Computed values

HSE06 gives a (100) thin film of AlZnZr2 (about 11 Å thick ({110} on the underlying tetragonal axes)) a calculated band gap of 0.0 eV. LDA gives a two-dimensional structure of SnTa2HfSe8 (space group No. 10) (1 layer) a calculated band gap of 0.0 eV. HISS+SOC gives the ZnNiHfMg (110) surface (space group No. 216) (6.7 Å film) a calculated band gap of 0.0 eV. HSE06 gives the InAgAuCa (110) surface (space group No. 216) (7.3 Å film) a calculated band gap of 0.0 eV.